First-principles data

monoclinic HfO2 (P21/c), In on Hf's site next to Si on Hf's site, charge 0, spin 1/2, about C1 symmetry, nucleus: O with 1 O at 2.10 Å and 3 Hf at 2.10 to 2.16 Å, 2.1 Å from the atom with the most spin by PBEsol on HSE06 geometries (remark: a lower, rearranged state exists) => isotropic ¹⁷O hyperfine coupling a -54.5 MHz, axial ¹⁷O hyperfine coupling b (A∥ = a + 2b) -68.2 MHz, quadrupole coupling eQVzz/h of ¹⁷O -5.39 MHz, net spin on the atom (in its Voronoi cell) 0.427 electrons
second transition state of the Si-N bond-breaking wet-etch reaction of Si(NHSiH3)(OH)2-NHSiH3 (SiN_x cluster model) with aqueous H2PO4⁻, 3 further explicit waters, etchant at 1 mol/L, associative path; at this point: Si-N breaks by ωB97M-V/SMD//B3LYP-D4 => Si-N Wiberg bond order (bond to the leaving group) 0.12, intrinsic atomic orbital charge on the central Si 1.85 e, intrinsic atomic orbital charge on the leaving N -1.00 e
zinc-blende ZnS, In substitutional on Zn (InZn), Δμi = 0 for all elements, relative to the elemental phases by rev-vdW-DF2 with HSE06 band edges (remark: not checked against measurements) => formation energy with Fermi level in mid gap 0.94 eV, most stable charge with Fermi level in mid gap 1 e
amorphous phase of In-Ga-Zn-O with 5:1:6 cation stoichiometry, O atom (neighbours Zn at 1.92 Å (which has 4 O), In at 2.12 Å (6 O), Zn at 2.16 Å (5 O), In at 2.16 Å (5 O)), non-defective cell, melt-quench realization 7, spectrum broadened by 1 eV, photon energies calibrated using the experimental ZnO peak by r2SCAN with half a core hole (remark: such values missed their lab check; a learned potential made the glass) => onset of the O K-edge absorption (where the cross-section reaches 0.25 Mb) 531.30 eV, centroid of the O K-edge absorption (over 528 to 548 eV) 538.90 eV, peak energy of the O K-edge absorption (1st of 3 peaks) 534.7 eV, peak energy of the O K-edge absorption (2nd of 3 peaks) 539.3 eV, peak energy of the O K-edge absorption (3rd of 3 peaks) 544.2 eV
reaction Co(tmeda)Cl2* + BH2* → Co(tmeda)Cl* + BH2Cl* on Co(0001), tmeda: tetramethylethylenediamine by harmonic transition-state theory on optB88-vdW//rev-vdW-DF2 (remark: the same calculation in rev-vdW-DF2 missed its lab check on barriers; a pose with a barely broken bond is lower; the barrier may be far too high, as the path may not begin at the reactant's lowest pose; the path's real top is probably higher; only an estimate, as no saddle converged; further bonds break past the saddle) => log10 of the backward rate constant in s⁻¹ (300 °C, per site at unit coverages) 0.3
the aqueous cleavage of the Nb-O bond of NbO(OH)2-ONbO(OH)2 (a cluster model of Nb2O5) by acid hydrolysis with H3O⁺, 3 further explicit waters, etchant at 1 mol/L, hydrolysis by ωB97M-V/SMD//B3LYP-D4 (remark: this method missed its lab check; the change with temperature is unreliable; the metal has fewer neighbors than in many solids, so may react far more easily than its film; the metal may hold too few waters; ωB97M-V's barriers on metals are below measured ones; forms with a further bridge, which can be much lower, were left out) => Gibbs energy barrier at 80 °C (largest rise from the reactants or any minimum reached first) 30.2 kJ/mol, log10 of the Eyring rate per bond in s⁻¹ (80 °C, 1 mol/L of etchant) 8.4, Gibbs energy barrier at 160 °C (largest rise from the reactants or any minimum reached first) 30.9 kJ/mol, log10 of the Eyring rate per bond in s⁻¹ (160 °C, 1 mol/L of etchant) 9.2
(0001) face of beta-Si3N4 bearing 6.0 OH and 6.0 NH species per square nanometre, surface O atom (bonded to Si, and to Zr of the adsorbate; accepting an H bond from N; 0.1 Å above the adsorbate-free surface's top heavy atom) beside reacted Zr(NEtMe)4 (turned into C12H33N4Zr (with H from the slab, on O)), surface coverage 0.67 nm⁻² by r2SCAN+rVV10 (remark: the surface is metastable, as it has a lower form; other products may be lower) => bond length O-Si 1.60 Å, bond length O-Zr (to the adsorbate) 2.23 Å, hydrogen-bond length from H to its acceptor (accepted from N) 1.88 Å
amorphous oxide of Ga and Zn in the atomic ratio 1:1, metal atom (of those within 4 Å) whose 1s level changes most at an O vacancy (charge +2) by HSE06 ΔSCF on r2SCAN geometries (remark: not checked against measurements; a learned potential made the glass; without the cell's charged background, about 0.2 eV higher per unit of positive charge; some sites include a lasting rearrangement of the glass) => core-level Ga 2p binding-energy shift (relative to its element's mean in the defect-free film, mean over 9 sites where that is Ga) 0.91 eV, core-level Ga 2p binding-energy shift (relative to its element's mean in the defect-free film, lowest of 9 sites where that is Ga) 0.47 eV, core-level Ga 2p binding-energy shift (relative to its element's mean in the defect-free film, highest of 9 sites where that is Ga) 1.28 eV
decomposition of *HCOOH to *HCO and *OH on CH2CHCH2-modified Rh(211) (CH2CHCH2 coverage 2.8 nm⁻²), 1.07 nm² of surface per periodic cell by RPBE//rev-vdW-DF2 (remark: an adsorbed state may be short-lived; the layer rearranges into a higher form than its reference, and a lower one may exist) => reverse activation barrier from the separately adsorbed products 0.85 eV
amorphous In-Ga-Zn oxide (In:Ga:Zn = 5:1:3), In atom (bonded to 5 O; to 6 O without the defect; 2.17 Å from the defect) at an O vacancy (charge +2; the missing O was bonded to 1 In and 3 Zn; nearest metals Zn at 2.2 Å, In at 2.2 Å, Zn at 2.3 Å, Zn at 2.3 Å and In at 2.8 Å) by HSE06 on r2SCAN geometries (remark: such values missed their lab check, which had only other elements; a learned potential made the glass) => quadrupole coupling C_Q of ¹¹⁵In 165 MHz
reaction Zr(N(CH3)2)3(Cp)* → Zr(N(CH3)2)3* + (Cp)* on Al-terminated D023-ZrAl3(110) by harmonic transition-state theory on rev-vdW-DF2 (remark: this method missed its lab check on barriers; only an estimate, as no saddle converged) => log10 of the forward rate constant in s⁻¹ (200 °C) 1.8, log10 of the forward rate constant in s⁻¹ (300 °C) 4.0, log10 of the forward rate constant in s⁻¹ (400 °C) 5.5, log10 of the backward rate constant in s⁻¹ (300 °C, per site at unit coverages) -3.9, log10 of the reaction probability per collision from the gas (300 °C) -3.8
aqueous oxidation of the Si-H bond of SiH(GeH3)2-H (a SiGe cluster model) by H2O2 with HF, +3 explicit H2O, [preassociated etchant] = 1 M, stepwise oxidation by ωB97M-V/SMD//B3LYP-D4 (remark: this method missed its lab check) => Gibbs energy of the reactant complex relative to the separated reactants (25 °C) 25.1 kJ/mol, Gibbs energy of the first transition state relative to the separated reactants (Si-O forms and H transfer, 25 °C) 135.1 kJ/mol, Gibbs energy of the intermediate relative to the separated reactants (adduct, 25 °C) 110.9 kJ/mol, Gibbs energy of the second transition state relative to the separated reactants (H-O forms, Si-H breaks and O-O breaks, 25 °C) 145.0 kJ/mol, Gibbs energy of the product complex relative to the separated reactants (25 °C) -389.0 kJ/mol
In-site-doped InSb (F-43m) with 2.3×10²⁰ Ge atoms per cm³ (1.56% of that sublattice), ordered doping with neutral centers, lattice parameters constrained to undoped r2SCAN+rVV10 values, excluding spin-orbit coupling by TASK on r2SCAN geometries (remark: not checked against measurements; its carriers are neither clearly free nor bound) => shift of the valence band edge on doping (aligned at the host's cores) -0.016 eV, spectral weight kept by the valence band edge 99 %, share of the valence band edge on Ge 0.1 %
H-Ge(111) surface with each top Ge atom singly terminated, etch step (*Ge)GeH2Cl + HCl(g) → *GeH + GeH2Cl2(g) (HCl breaking the last Ge-Ge back bond), computational cell spanning 1.25 nm² in the surface plane by HSE06-D3(BJ)//r2SCAN+rVV10 with a CCSD(T) cluster correction (remark: not checked against measurements) => adsorption energy before reaction (negative if bound) -0.22 eV, reaction energy (from the separated reactants to the separated products) 0.12 eV, reaction energy (from the separated reactants to the adsorbed products, before desorption) -0.19 eV, desorption energy of the gaseous product 0.31 eV
GaN, complex formed by a Be substitutional on Ga and a F substitutional on N (BeGa–FN), total magnetic moment 1 μB for q = 0 and 0 μB for q = -1 by HISS (remark: one charge is never the lowest (negative U); such barriers missed their lab check, and real ones can be far lower) => classical capture barrier from the configuration-coordinate curves (electron capture at charge 0) 0.02 eV, Marcus capture barrier (electron capture at charge 0) 0.02 eV, Marcus capture barrier (hole capture at charge -1) 0.76 eV
the transition state of the gas-phase oxidative addition CuCp + SiH2Cl2 → CuH(SiHCl2)Cp, triplet path by ωB97X-D3(BJ) => magnitude of the imaginary frequency 106 cm-1, total Hirshfeld charge on the first reactant's atoms 0.39 e, net spin population on the first reactant's atoms 1.34
an O vacancy with 2 N in place of 2 O beside it near the interface of orthorhombic Hf0.5Zr0.5O2(100) on amorphous Al2O3, 0.7 Å into the amorphous Al2O3 from interface 1 by HISS (remark: one site in one model; a metastable level in HSE06; the same calculation in HSE06 missed its lab check) => transition level above valence band of orthorhombic Hf0.5Zr0.5O2 (+2/+1) 3.26 eV, transition level above valence band of orthorhombic Hf0.5Zr0.5O2 (+1/0) 3.00 eV
dissociation of adsorbed Si2H6 into adsorbed SiH3SiH2 and adsorbed H on the Si-terminated (011) surface of PtSi (b < a < c setting) precovered with 15.8 Si per nm², 1.58 nm² of surface per periodic cell by RPBE//rev-vdW-DF2 (remark: the search may have missed a lower arrangement of the layer; the clean surface was searched harder than the layer) => energy of the transition state less that on the clean surface, both relative to the gas 0.40 eV
CH3CH2I* on Cl-precovered Ir(111), 7.8 Cl nm⁻², 1.03 nm² of surface per periodic cell by optB88-vdW//rev-vdW-DF2 (remark: the same calculation in rev-vdW-DF2 missed its lab check on clean surfaces; the search may have missed a lower arrangement of the layer) => adsorption energy (negative if bound) -0.54 eV, change in adsorption energy from the clean surface (positive if weaker) 0.59 eV
cubic Y2O3 (Ia-3), interstitial Ni by DD-RSH-CAM => distance from the Ni atom to its nearest neighbour, O (charge -2) 1.84 Å, distance from the Ni atom to its nearest neighbour, O (charge -3) 1.85 Å
adsorbate-free Cu(111), C atom (in C4H10AlO; bonded to 3 H and C; one of 2 alike) of the adsorbed product of the step AlMe2(OiPr) → AlMe(OiPr)* + Me*, surface coverage 1.14 nm⁻² by PBEsol ΔSCF on r2SCAN+rVV10 geometries (remark: not checked against measurements; the product may have lower forms) => core-level C 1s binding-energy shift (relative to C bonded to 3 H and C in gaseous AlMe2(OiPr), after adding the adsorbate-free surface's work function) -0.79 eV
AlN, complex formed by a Si substitutional on Al and an Al vacancy (SiAl–VAl), charge 0, spin 1, about C1 symmetry, nucleus: N with 3 Al at 1.81 to 1.82 Å, 3.4 Å from the atom with the most spin by HSE06 => net p spin on the atom (in its PAW sphere) 0.104 electrons
amorphous phase of In-Ga-Zn-O with 1:3:2 cation stoichiometry, Zn atom (bonded to 4 O at 1.98 to 2.01 Å), non-defective cell, melt-quench realization 8 by r2SCAN (remark: such values missed their lab check; a learned potential made the glass) => quadrupole coupling C_Q of ⁶⁷Zn -12.7 MHz, field-gradient asymmetry η 0.57
OH-covered β-Ga2O3(010) (terminal hydroxyl density 5.8 nm⁻², bridging hydroxyl density 5.8 nm⁻²), surface O atom (bonded to H and 2 Ga, and to Zr of the adsorbate; donating an H bond to O; 1.7 Å below the adsorbate-free surface's top heavy atom) beside the adsorbed product of the step O-H* + Zr(NMe2)4 → O-Zr(NMe2)3* + HNMe2, surface coverage 0.73 nm⁻² by r2SCAN on r2SCAN+rVV10 geometries (remark: the product may have lower forms) => Bader charge of O (ground state) -1.32 e, Bader charge of O (with the core hole, counting its charge) -0.85 e
t-phase (P42/nmc) HfO2 with Y and Ce dopants on 6.25% and 3.12% of the cation sites and compensating vacancies on 1.56% of the O sublattice, σ = 0, single SQS configuration, Hf29Y2CeO63 by r2SCAN (remark: not checked against measurements; the tetragonal cell is distorted, and is tetragonal only on average) => mean optical permittivity 4.73
wurtzite ZnO (P63mc), Ag on Zn's site next to Li on Zn's site, charge -1, spin 1/2, about Cs symmetry, nucleus: O with 3 Zn at 1.93 to 1.97 Å and 1 Ag at 2.09 Å, 2.09 Å from the atom with the most spin by HSE06 => isotropic ¹⁷O hyperfine coupling a -14.8 MHz, axial ¹⁷O hyperfine coupling b (A∥ = a + 2b) -16.9 MHz, quadrupole coupling eQVzz/h of ¹⁷O -0.88 MHz, field-gradient asymmetry η 0.89, net spin on the atom (in its Voronoi cell) 0.096 electrons, net s spin on the atom (in its PAW sphere) 0.002 electrons
OH-terminated α-cristobalite SiO2(101) with 4.9 single Si-OH groups per nm², band of the symmetric Ga-O stretch of OH bonded to Ga (mixed with the Ga-O stretch of O bonded to Ga and Si; one mode per cell) at the reacting site before the step Ga-O-H* + HfCl4 → Ga-O-HfCl3* + HCl (earlier: GaMe3 binds at O-H and loses Me as CH4, then H2O replaces the grafted group's Me with OH, releasing CH4 (twice)), cell covering 1.6 square nanometres by rev-vdW-DF2 (remark: such values missed their lab check in r2SCAN+rVV10; less sure, as it couples to atoms that were held) => harmonic wavenumber 570 cm-1
Ga in place of one Ru atom in the top plane of the Ru(10-11) surface by rev-vdW-DF2 => height of Ga above the clean surface's top atoms 0.20 Å, displacement of Ga from the lattice site 0.22 Å, distance from Ga to the nearest Ru 2.65 Å, Bader charge of Ga 0.26 e, largest displacement of a host atom 0.05 Å
amorphous In-Ga oxide (In:Ga = 1:5), Ga atom (bonded to 4 O; 2.73 Å from the defect) at an O vacancy holding one H (charge +1; as H on metal; the missing O was bonded to 1 In and 2 Ga; nearest metals Ga at 1.6 Å, In at 2.3 Å, Ga at 2.7 Å, Ga at 2.9 Å and Ga at 3.2 Å) by r2SCAN (remark: not checked against measurements; a learned potential made the glass; includes a lasting rearrangement of the glass; without the cell's charged background, about 0.2 eV higher per unit of positive charge; with the core hole its sign may differ) => initial-state Ga 1s binding-energy shift (relative to its element's mean in the defect-free film) 0.24 eV, initial-state Ga 1s binding-energy shift (relative to the same atom without the defect) 0.35 eV
bare silicon (001) surface with a 2×1 reconstruction, band of the Sn-H stretch of SnH3 bonded to Ge (one mode per cell) at the reacting site after the step SnH4(g) → SnH3* + H* (at neighbouring atoms of two dimers in one row (bare Ge and bare Ge)), cell covering 2.4 square nanometres by r2SCAN+rVV10 (remark: the product may have lower forms) => harmonic wavenumber 1920 cm-1, anharmonic wavenumber (Morse estimate) 1855 cm-1, harmonic wavenumber with D in place of H 1364 cm-1
adsorbate-free Mo(110), Cl atom (bonded to W, and to 3 Mo of the surface; one of 2 alike) of intact adsorbed WOCl4, surface coverage 0.89 nm⁻² by r2SCAN+rVV10 (remark: partly dissociated, with a bond stretched by over 18%; at best metastable, as a reacted form is lower) => bond length Cl-W 2.55 Å, shortest bond length Cl-Mo (to the surface) 2.60 Å, longest bond length Cl-Mo (to the surface) 2.75 Å, height above the adsorbate-free surface's top heavy atom 2.2 Å
amorphous In-Zn oxide (In:Zn = 1:2), O atom (bonded to 2 In and 2 Zn; 2.96 Å from the defect) at an O vacancy holding two H (charge +2; as one H on metal and a hydroxyl; the missing O was bonded to 2 In and 2 Zn; nearest metals In at 2.1 Å, Zn at 2.1 Å, Zn at 2.4 Å, In at 2.8 Å and Zn at 3.0 Å) by r2SCAN (remark: such values missed their lab check; a learned potential made the glass) => quadrupole coupling C_Q of ¹⁷O 0.75 MHz, field-gradient asymmetry η 0.85